DFT results

Within LAK on r²SCAN geometries, a Ga atom (bonded to 4 O; 3.94 Å from the defect) at an O vacancy holding one H (charge +1; as H on metal; the missing O was bonded to 1 In and 3 Zn; nearest metals Zn at 1.8 Å, Zn at 2.0 Å, In at 2.2 Å, Zn at 2.6 Å and Ga at 3.3 Å) in amorphous InGaZnO4 (remark: such values missed their lab check; a learned potential made the glass) is found to have a ⁷¹Ga quadrupole coupling C_Q (eQV_zz/h) of 18.2 MHz.